[r²SCAN] a-InGaZnO4 (cooling rate 270 K/ps), Ga atom (bonded to 4 O and 1 H; to 4 O without the defect; 1.80 Å from the defect) at an O vacancy holding one H (charge +1; as H on metal; the missing O was bonded to 1 In and 2 Zn; nearest metals Zn at 1.8 Å, In at 2.2 Å, Zn at 2.3 Å, In at 2.8 Å and Ga at 3.1 Å) (remark: not checked against measurements; a learned potential made the glass; includes a lasting rearrangement of the glass; without the cell's charged background, about 0.2 eV higher per unit of positive charge; with the core hole its sign may differ): Ga 1s BE shift (initial state only) vs. mean Ga BE of the defect-free film = 0.32 eV, initial-state Ga 1s core-level shift (CLS) from the same atom's binding energy in the pristine structure = -0.01 eV